First-principles data

HSE06 ΔSCF on r2SCAN geometries gives an In atom (with a share of the trapped electrons; neighbours O at 2.11, 2.12, 2.22 and 2.41 Å; nearest metal In at 2.88 Å; 4.34 Å from the defect) at interstitial H (charge -1; as a hydroxyl; nearest metals Ga at 2.5 Å, Zn at 2.5 Å, In at 2.6 Å, In at 2.6 Å and Zn at 3.3 Å) in amorphous InGaZnO4 (cooled at 3 K/ps) (remark: not checked against measurements; a learned potential made the glass; it may ionize in a larger cell; metals trap two of the electrons, and in HSE06 such forms are almost never as stable as charge +1; without the cell's charged background, about 0.2 eV higher per unit of positive charge) an In 3d XPS binding energy shift vs. the mean over In atoms in the defect-free film of -1.03 eV.
LAK ΔSCF on r2SCAN geometries predicts that an In atom (neighbours O at 2.12, 2.13, 2.14, 2.15 and 2.25 Å; nearest metal In at 3.23 Å; 2.0 Å from the defect) at an O vacancy (charge +2; the missing O was bonded to 4 In; nearest metals In at 2.0 Å, In at 2.4 Å, In at 2.5 Å, In at 2.7 Å and In at 3.2 Å) in amorphous In2O3 (remark: not checked against measurements; a learned potential made the glass; includes a lasting rearrangement of the glass; without the cell's charged background, about 0.2 eV higher per unit of positive charge) has an In 3d XPS binding energy shift vs. the mean over In atoms in the defect-free film of 0.55 eV.
LAK ΔSCF on r2SCAN geometries gives a random atom in amorphous In-Ga mixed oxide with a molar In-to-Ga ratio of 1:2 (pristine) (remark: not checked against measurements; a learned potential made the glass) an In 3d core-level binding energy shift relative to the In average in the defect-free film (maximum over 4 sites) of 0.35 eV, an In 3d ΔBE spread (1σ over 4 sites) of 0.21 eV, a mean shift in O 1s core-electron binding energy (ΔCEBE) across 16 sites, measured from the oxygen average in the defect-free film of -0.03 eV, an O 1s chemical shift with respect to the average O 1s binding energy in the defect-free film, lowest of 16 sites of -0.64 eV, an O 1s core-level binding energy shift relative to the O average in the defect-free film (maximum over 16 sites) of 0.49 eV and an O 1s ΔBE spread (1σ over 16 sites) of 0.36 eV.
LAK ΔSCF on r2SCAN geometries predicts that an In atom (with a share of the trapped electrons; neighbours O at 2.10, 2.18, 2.21 and 2.37 Å; nearest metal Ga at 3.13 Å; 1.67 Å from the defect) at an O vacancy (charge 0; the missing O was bonded to 2 In, 1 Ga and 1 Zn; nearest metals In at 1.7 Å, Zn at 1.9 Å, In at 2.5 Å, Ga at 2.6 Å and Zn at 3.5 Å) in amorphous 4:2:3 indium-gallium-zinc oxide (remark: not checked against measurements; a learned potential made the glass; it may ionize in a larger cell) has an In 3d XPS binding energy shift vs. the mean over In atoms in the defect-free film of -0.91 eV.
r2SCAN ΔSCF predicts that an In atom (with a share of the trapped electrons; neighbours O at 2.10, 2.14, 2.17 and 2.18 Å; nearest metal Zn at 2.79 Å; 4.47 Å from the defect) at interstitial H (charge -1; as a hydroxyl; nearest metals Zn at 2.3 Å, Zn at 2.3 Å, In at 2.5 Å, Zn at 2.6 Å and Zn at 2.6 Å) in amorphous In-Zn mixed oxide with a molar In-to-Zn ratio of 1:5 (remark: not checked against measurements; a learned potential made the glass; it may ionize in a larger cell; metals trap two of the electrons, and in HSE06 such forms are almost never as stable as charge +1; includes a lasting rearrangement of the glass; without the cell's charged background, about 0.2 eV higher per unit of positive charge) has an In 3d XPS binding energy shift vs. the mean over In atoms in the defect-free film of -0.80 eV.
LAK ΔSCF on r2SCAN geometries predicts that an In atom (with a share of the trapped electrons; neighbours O at 2.17, 2.19, 2.28, 2.28 and 2.41 Å; nearest metal Zn at 2.83 Å; 2.04 Å from the defect) at an O vacancy (charge 0; the missing O was bonded to 2 In and 3 Zn; nearest metals Zn at 2.0 Å, In at 2.0 Å, Zn at 2.1 Å, In at 2.2 Å and Zn at 2.5 Å) in amorphous In-Zn mixed oxide with a molar In-to-Zn ratio of 1:2 (remark: not checked against measurements; a learned potential made the glass; it may ionize in a larger cell) has an In 3d XPS binding energy shift vs. the mean over In atoms in the defect-free film of -0.65 eV.
LAK ΔSCF on r2SCAN geometries gives a random atom in amorphous 4:1:1 indium-gallium-zinc oxide (pristine) (remark: not checked against measurements; a learned potential made the glass) a mean shift in In 3d core-electron binding energy (ΔCEBE) across 8 sites, measured from the indium average in the defect-free film of -0.01 eV, an In 3d chemical shift with respect to the average In 3d binding energy in the defect-free film, lowest of 8 sites of -0.49 eV, an In 3d core-level binding energy shift relative to the In average in the defect-free film (maximum over 8 sites) of 0.39 eV, an In 3d ΔBE spread (1σ over 8 sites) of 0.25 eV, a mean In 3d core-level binding-energy shift over the 3 sites bonded to 5 O (relative to the In mean in the defect-free film) of 0.05 eV and a mean In 3d core-level binding-energy shift over the 4 sites bonded to 6 O (relative to the In mean in the defect-free film) of -0.15 eV.
r2SCAN ΔSCF predicts that an In atom (with a share of the trapped electrons; neighbours O at 2.16, 2.22, 2.25, 2.32 and 2.33 Å; nearest metal In at 2.88 Å; 1.8 Å from the defect) at an O vacancy (charge 0; the missing O was bonded to 3 In; nearest metals In at 1.7 Å, In at 1.8 Å, In at 2.2 Å, In at 3.2 Å and Ga at 3.6 Å) in amorphous 3:1:1 indium-gallium-zinc oxide (remark: not checked against measurements; a learned potential made the glass) has an In 3d XPS binding energy shift vs. the mean over In atoms in the defect-free film of -0.35 eV.
LAK ΔSCF on r2SCAN geometries predicts that an In atom (neighbours O at 2.07, 2.07, 2.13, 2.18 and 2.20 Å; nearest metal Zn at 3.08 Å) in amorphous 2:1:2 indium-gallium-zinc oxide (sample 4, generated by quenching, no defect introduced) (remark: not checked against measurements; a learned potential made the glass) has an In 3d XPS binding energy shift vs. the mean over In atoms in the defect-free film of 0.22 eV.
HSE06 ΔSCF on r2SCAN geometries predicts that the metal atom (of those within 4 Å) whose 1s level changes most at interstitial H (charge +1) in amorphous In-Ga-Zn oxide (In:Ga:Zn = 3:2:1) (remark: not checked against measurements; a learned potential made the glass; without the cell's charged background, about 0.2 eV higher per unit of positive charge; some sites include a lasting rearrangement of the glass) has an average In 3d binding energy shift for 4 sites occupied by In, with respect to the In average in the defect-free film of 0.29 eV, a lowest In 3d chemical shift from the mean indium binding energy in the defect-free film (4 sites where the atom is indium) of 0.03 eV and an Eb(In 3d, highest of 4 In sites) − Eb(In 3d, defect-free film mean) of 0.72 eV.
LAK ΔSCF on r2SCAN geometries predicts that an In atom (neighbours O at 2.09, 2.13, 2.15, 2.23 and 2.27 Å; H at 1.98 Å; nearest metal In at 3.12 Å; 1.98 Å from the defect) at interstitial H (charge -1; as H on metal; nearest metals In at 2.0 Å, In at 2.0 Å, In at 2.5 Å, In at 3.0 Å and Zn at 3.1 Å) in amorphous 10:1:1 indium-gallium-zinc oxide (remark: not checked against measurements; a learned potential made the glass; usually not the lowest form at this charge; without the cell's charged background, about 0.2 eV higher per unit of positive charge) has an In 3d XPS binding energy shift vs. the mean over In atoms in the defect-free film of -0.40 eV.
r2SCAN ΔSCF gives an In atom (with a share of the trapped electrons; neighbours O at 2.17, 2.21 and 2.30 Å; nearest metal In at 2.94 Å; 1.35 Å from the defect) at an O vacancy (charge 0; the missing O was bonded to 2 In and 1 Zn; nearest metals In at 1.4 Å, In at 2.1 Å, Zn at 2.2 Å, In at 3.2 Å and Zn at 3.3 Å) in amorphous 5:1:3 indium-gallium-zinc oxide (remark: not checked against measurements; a learned potential made the glass) an In 3d XPS binding energy shift vs. the mean over In atoms in the defect-free film of 0.15 eV.